DFT-HSE06 predicts that hexagonal Y2O3 (space group #164) (under uniaxial strain of +1.5% in the [1-100] direction) has a calculated bandgap of 5.69 eV. When unstrained Y2O3 (Ia-3) is measured, the band gap is 5.6 eV (approximate value). DFT-PBEsol predicts that InSb (space group #166) has a calculated bandgap of 0.00 eV. When InSb (cubic, F-43m) is measured, the band gap is 0.18 eV (300 K). HSEsol+SOC predicts that CoFeMn2Ba2P4 (space group #21) (P = 6 GPa) has a calculated bandgap of 0.00 eV. DFT-HSE06 gives Sr2BaS3 (space group #164) a calculated bandgap of 3.27 eV. DFT-HSE06 gives Ta2Zr5 (space group I4/mmm) a calculated bandgap of 0.00 eV. evGW@r2SCAN gives RbCsSc2Se4 (space group P-6m2) a calculated bandgap of 3.46 eV. DFT (LDA) gives Os2Se5 (space group C2/m) a calculated bandgap of 0.00 eV. GFN1-xTB (tight binding) gives B5N4P (space group #82) (under uniaxial strain of +1.6% in the [001] direction) a calculated bandgap of 5.75 eV. DFT-HSE06 predicts that LiC2HO2 (space group P-1) (+3% uniaxial strain along [100]) (remark: doubtful: the step to a band edge, which was taken from another method's bands, may not hold here) has a calculated bandgap of 4.63 eV. DFT-HSE06 predicts that Tl2Li3Br5 (space group #12) (under biaxial strain of +1% in the (001) plane) has a calculated bandgap of 4.00 eV. DD-r2SCANH gives 33R-SiC (space group R3m) (-1% biaxial strain in the (11-20) plane) a calculated bandgap of 3.07 eV. In the lab, unstrained SiC (33R, R3m) shows a band gap of 3.0 eV. r2SCAN0 gives In2ZnS2TeSe (space group #1) a calculated bandgap of 2.75 eV. DFT-PBEsol gives Ta2MoSi (space group Ama2) a calculated bandgap of 0.00 eV. DFT-HSE06 gives B1 RaSe a calculated bandgap of 3.09 eV. DFT-HSE06 gives ScZnAlO4 (space group R3m) (-3.6% uniaxial strain along [0001]) a calculated bandgap of 5.18 eV. DFT-HSE06 gives NaRbO (space group #166) a calculated bandgap of 1.49 eV.